RuPd5 (C2/m)
functional: r2SCAN
shortest center-to-vertex distance in the Pd coordination polyhedron: 2.687 Å
largest Pd–ligand distance in the first coordination shell: 2.782 Å

Ba2UCdO6 (Fm-3m)
functional: PBEsol
formation enthalpy: -2.7 eV per atom

UReB3 (P63/mmc)
functional: PBEsol
remark: without LO-TO splitting
highest-frequency Γ mode without LO–TO splitting: 965 cm-1

Ag3PTe4 (P-43m)
functional: MACE-MPA-0 (machine-learned potential)
lowest zone-center optical phonon frequency (negative if imaginary): 29.21 cm-1